We ran MACE-MPA-0 (machine-learned potential) on trigonal KPrH2 (space group No. 164) and found that its mean atomic volume is 23.4 A^3/atom.
When monoclinic TiTa2NbC4 (space group No. 10) (under biaxial strain of +0.75% in the (001) plane) is calculated with DFT (r2SCAN), the length of lattice vector a is 5.475 Å, the lattice parameter b is 3.166 Å, the lattice parameter c is 5.422 Å, the mass density is 10.33 g cm⁻³, the mean nearest-neighbor separation is 2.222 Å and the distance from tantalum to the closest atom in its first coordination shell is 2.217 Å.
When CdGa2SnO6 (space group P-6m2) is calculated with PBEsol+D3(BJ), the mean density of states in a window of roughly ±0.2 eV centred on E_F is 0.100 states/eV per atom.
We ran HSE06@PBE on orthorhombic Tl6SiGeF14 (space group No. 65) (under 4.5 GPa pressure) and found that its computed band gap is 4.41 eV.
When hexagonal Li2Ag (space group No. 191) (lattice fixed to that of Li2Pd) is calculated with DFT (PBE) (remark: without LO-TO splitting), the highest optical phonon frequency at Γ is 471 cm⁻¹.
When cubic MoRe (space group No. 221) (under 16 GPa pressure) is calculated with DFT (r2SCAN), the mean density of states in a window of roughly ±0.2 eV centred on E_F is 0.815 states/eV per atom and the average v_F is 7.063 10⁵ m/s.
When tetragonal Pt6InP (space group No. 123) is calculated with PET-MAD-S 1.6 (machine-learned potential), the VRH shear modulus G is 36.32 GPa, the Young's modulus (Voigt–Reuss–Hill average) is 102.5 GPa, the elastic stiffness constant C11 is 214.2 GPa, the elastic stiffness constant C12 is 188.4 GPa, the elastic stiffness constant C13 is 167.5 GPa and the elastic stiffness constant C33 is 251.7 GPa.
In the lab, unstrained GaSb0.5As0.5 (alloy, F-43m) shows a band gap of 0.81 eV. We ran revTPSS on CuAu-ordered GaSb0.5As0.5 (under biaxial strain of +2.25% in the (100) plane) and found that its computed band gap is 0.00 eV.
We ran MEAM (force field) on hcp Li (space group P63/mmc) (-2% uniaxial strain along [11-20]) and found that its lowest ω_opt(Γ) (< 0 if imaginary) is 118.4 cm⁻¹.
We ran GLLB-SC on an isolated sheet of BiSbSeTe2 (uniaxial ΔL/L_0 = +1.5% along the in-plane direction orthogonal to a shortest lattice vector) (remark: doubtful) and found that its m_h* (harmonic average over directions) is 0.515 mₑ.
We ran PET-OMat-S (machine-learned potential) on rhombohedral Ga7P3Sb4 (space group No. 160) (ε_[0001] = +2%, uniaxial) and found that its mean atomic volume is 26.3 A^3/atom.
We ran DFT (PBE) on rhombohedral TaWC2 (space group No. 166) (ε_[0001] = +3.6%, uniaxial) and found that its average transverse strain is -1.028 %.
We ran PBE+D3(BJ) on Li2FCl (space group P4/mmm) and found that its computed minimum direct band gap is 6.785 eV.
When Zn2SnGeO6 (space group R3) is calculated with AM05, the heat of formation is -1.51 eV/atom.
When tetragonal Hf2ZrTiO8 (space group No. 121) (under biaxial strain of +2% in the (001) plane) is calculated with MACE-MPA-0 (machine-learned potential), the mean atomic volume is 11.5 A^3/atom.
We ran AM05 on MAB phase Mo2AlB2 (remark: doubtful: it includes the strain energy of another functional's geometry) and found that its heat of formation is -0.52 eV/atom.